Crystal, System, Functional, Remark, Energy of the transition state relative to the gas-phase reactant [eV]
reaction HI* → H* + I* on Ru(0001) precovered with 2.9 tmm per nm², "1.02 nm² cell, tmm: trimethylenemethane", optB88-vdW//rev-vdW-DF2, the same calculation in rev-vdW-DF2 missed its lab check on clean surfaces' barriers; any barrier to entering the layer is left out, 0.07